Computed values

crystal  space group  case  theory  remark  result
La3NZn  No. 167  O_{N} center, 1 in 6  SevenNet-l3i5 (machine-learned potential)  -  substitution energy -2.95 eV
L12 Pd3Y (111)  No. 221  7.0 Å film  r2SCAN meta-GGA  doubtful  work function 4.07 eV